[DFT (r2SCAN)] CoFe6Ga (#123): μ₀H_A (r²SCAN) = 0.3 T, hardness parameter κ calculated with r2SCAN = 0.26, theoretical maximum energy product (r2SCAN) = 446 kJ/m³, magnetic polarization (J = μ_0M) from r2SCAN = 2.18 T